Calculated properties

At the r2SCAN+rVV10 level, single-layer Ga2O3 with an α-In2Se3-type structure (uniform polarization reversal at fixed lattice, starting with the fourfold metal below and sixfold above, s is the path length over all atoms) (remark: not checked against measurements) shows an electrostatic potential discontinuity Δφ(s = 1.87 Å), upper vacuum minus lower of 0.00 V.